| Formula | Theory | Remark | Result |
|---|---|---|---|
| free-standing monolayer 1H-MoS2 with one Nb_Mo substitutional defect and one adsorbed Fe atom | r2SCAN+rVV10 | this method missed its lab check; the path crosses beside the opening | energy relative to the free atom (at the transition state for passing through) -0.77 eV; energy relative to bulk Fe (at the transition state for passing through) 4.11 eV; energy relative to an adatom on the pristine sheet (at the transition state for passing through) 1.30 eV |
| isolated Ni atom on free-standing monolayer 1H-MoS2 stretched biaxially by 2%, with two closest-spaced S vacancies on opposite faces | rev-vdW-DF2 on r2SCAN+rVV10 geometries | the same calculation in r2SCAN+rVV10 missed its lab check; the top is a crossing of two electronic states | energy relative to the free atom (at the transition state for passing through) -3.07 eV; energy relative to an adatom on the pristine sheet (at the transition state for passing through) 0.43 eV |
| one Ag atom on free-standing pristine monolayer 1T-HfSe2 | r2SCAN+rVV10 | this method missed its lab check; may not be converged | energy relative to the free atom (at the transition state for passing through) 1.03 eV; energy relative to bulk Ag (at the transition state for passing through) 4.20 eV |
| one Cu adatom on free-standing monolayer 1H-MoS2 carrying a columnar O double substitution of S | RPBE on r2SCAN+rVV10 geometries | the same calculation in r2SCAN+rVV10 missed its lab check | energy relative to the free atom (at the transition state for passing through) 3.55 eV; energy relative to an adatom on the pristine sheet (at the transition state for passing through) 4.33 eV |
| Ta adatom on a free-standing 1H-WS2 monolayer with a nearest-neighbour S divacancy in the top layer | r2SCAN+rVV10 | this method missed its lab check; the highest hop lies on one face, not in the crossing | energy relative to the free atom (at the transition state for passing through) -2.27 eV; energy relative to bulk Ta (at the transition state for passing through) 6.04 eV; energy relative to an adatom on the pristine sheet (at the transition state for passing through) 0.09 eV |
| one Zr atom on a freestanding ML h-BN membrane with a single N-site vacancy (V_N) | r2SCAN+rVV10 | this method missed its lab check | energy relative to the free atom (at the transition state for passing through) -0.56 eV; energy relative to bulk Zr (at the transition state for passing through) 5.40 eV; energy relative to an adatom on the pristine sheet (at the transition state for passing through) 0.46 eV |
| lone Au atom on a substrate-free pristine GaSe single layer | rev-vdW-DF2 on r2SCAN+rVV10 geometries | the same calculation in r2SCAN+rVV10 missed its lab check; may not be converged | energy relative to the free atom (at the transition state for passing through) 0.04 eV |
| one Br atom on free-standing monolayer h-BN with a four-atom hole (one N and its three neighbours) whose 6 rim atoms are replaced by O | RPBE-D3(0) on r2SCAN+rVV10 geometries | r2SCAN+rVV10 missed the one such barrier measured; partly strain, at r2SCAN+rVV10's lattice constant | energy relative to the free atom (at the transition state for passing through) 1.68 eV; energy relative to ½ Br2 (at the transition state for passing through) 2.80 eV; energy relative to an adatom on the pristine sheet (at the transition state for passing through) 2.16 eV |
| one Ir atom on free-standing graphene with a four-atom hole (one C and its three neighbours) whose 6 rim atoms each carry one H | r2SCAN+rVV10 | this method missed its lab check | energy relative to the free atom (at the transition state for passing through) -1.69 eV; energy relative to bulk Ir (at the transition state for passing through) 5.89 eV; energy relative to an adatom on the pristine sheet (at the transition state for passing through) -0.50 eV |
| one Au atom on free-standing monolayer 1H-MoS2 with two S vacancies, one in each face and as close as they can be, at 2% biaxial tension | RPBE on r2SCAN+rVV10 geometries | the same calculation in r2SCAN+rVV10 missed its lab check; the top is a crossing of two electronic states | energy relative to the free atom (at the transition state for passing through) 0.33 eV; energy relative to an adatom on the pristine sheet (at the transition state for passing through) 0.68 eV |
| one Si atom on free-standing graphene with a divacancy | rev-vdW-DF2 on r2SCAN+rVV10 geometries | r2SCAN+rVV10 missed the one such barrier measured; partly strain, at r2SCAN+rVV10's lattice constant | energy relative to the free atom (at the transition state for passing through) -2.55 eV |
| free-standing monolayer h-BN with a four-atom hole (one N and its three neighbours) whose 6 rim atoms are O-substituted, plus one adsorbed Mo atom | HSE06+rVV10 on r2SCAN+rVV10 geometries | the same calculation in r2SCAN+rVV10 missed its lab check; the top is a crossing of two electronic states | energy relative to the free atom (at the transition state for passing through) 0.63 eV; energy relative to an adatom on the pristine sheet (at the transition state for passing through) 0.86 eV |
| single niobium adatom on suspended monolayer WSe2 (1H polytype) without defects | HSE06+rVV10 on r2SCAN+rVV10 geometries | the same calculation in r2SCAN+rVV10 missed its lab check | energy relative to the free atom (at the transition state for passing through) -0.87 eV |
| one F atom on free-standing monolayer 1H-MoS2 with O in place of one S of the upper face | RPBE-D3(0) on r2SCAN+rVV10 geometries | r2SCAN+rVV10 missed the one such barrier measured; partly strain, at r2SCAN+rVV10's lattice constant | energy relative to the free atom (at the transition state for passing through) 2.01 eV; energy relative to ½ F2 (at the transition state for passing through) 2.99 eV |
| one K atom on free-standing monolayer 1T-HfSe2 with one Se vacancy in the upper face | HSE06+rVV10 on r2SCAN+rVV10 geometries | the same calculation in r2SCAN+rVV10 missed its lab check; may not be converged | energy relative to the free atom (at the transition state for passing through) 2.69 eV; energy relative to an adatom on the pristine sheet (at the transition state for passing through) 5.25 eV |
| one Cu atom on free-standing pristine monolayer GaS | rev-vdW-DF2 on r2SCAN+rVV10 geometries | the same calculation in r2SCAN+rVV10 missed its lab check; may not be converged | energy relative to the free atom (at the transition state for passing through) -0.27 eV |
| one Mn atom on a free-standing octahedral (1T) PtSe2 monolayer missing one Se atom from the upper face and a nearest Se atom from the lower face | r2SCAN+rVV10 | this method missed its lab check | energy relative to the free atom (at the transition state for passing through) -3.56 eV; energy relative to bulk Mn (at the transition state for passing through) -0.11 eV; energy relative to an adatom on the pristine sheet (at the transition state for passing through) -1.50 eV |
| one In atom on a free-standing 1H-TaS2 sheet with an isolated Ta vacancy | r2SCAN+rVV10 on rev-vdW-DF2 geometries | this method missed its lab check; the highest hop lies on one face, not in the crossing; noisy, as this method makes the sheet falsely magnetic | energy relative to the free atom (at the transition state for passing through) -2.84 eV; energy relative to an adatom on the pristine sheet (at the transition state for passing through) 0.20 eV |
| lone Ag atom on a substrate-free pristine 1T-PtS2 single layer | r2SCAN+rVV10 | this method missed its lab check; the highest hop lies on one face, not in the crossing | energy relative to the free atom (at the transition state for passing through) 1.74 eV; energy relative to bulk Ag (at the transition state for passing through) 4.91 eV |
| one W atom on free-standing monolayer 1H-WS2 with a vacancy of one W and three of its S neighbours (cut from the upper face) | HSE06+rVV10 on r2SCAN+rVV10 geometries | the same calculation in r2SCAN+rVV10 missed its lab check; the top is a crossing of two electronic states | energy relative to the free atom (at the transition state for passing through) -8.55 eV; energy relative to an adatom on the pristine sheet (at the transition state for passing through) -7.20 eV |
| one Ta atom on free-standing monolayer 1H-WSe2 with a vacancy of one W and all its six Se neighbours | HSE06+rVV10 on r2SCAN+rVV10 geometries | the same calculation in r2SCAN+rVV10 missed its lab check; may not be converged; the empty opening is metastable | energy relative to the free atom (at the transition state for passing through) -8.81 eV; energy relative to an adatom on the pristine sheet (at the transition state for passing through) -6.95 eV |
| unsupported single-layer h-BN containing one B monovacancy (V_B) with a single C atom on it | HSE06-D3(BJ) on r2SCAN+rVV10 geometries | r2SCAN+rVV10 missed the one such barrier measured; partly strain, at r2SCAN+rVV10's lattice constant | energy relative to the free atom (at the transition state for passing through) -13.77 eV |
| lone Sc atom on a substrate-free pristine 1T-PtSe2 single layer | r2SCAN+rVV10 | this method missed its lab check; may not be converged | energy relative to the free atom (at the transition state for passing through) -4.15 eV; energy relative to bulk Sc (at the transition state for passing through) 0.04 eV |
| free-standing monolayer 1H-MoS2 with a 21.8°, S-S-bonded 5-7 tilt boundary and one adsorbed Ag atom | rev-vdW-DF2 on r2SCAN+rVV10 geometries | the same calculation in r2SCAN+rVV10 missed its lab check; the path didn't fully converge | energy relative to the free atom (at the transition state for passing through) -0.28 eV; energy relative to an adatom on the pristine sheet (at the transition state for passing through) 0.43 eV |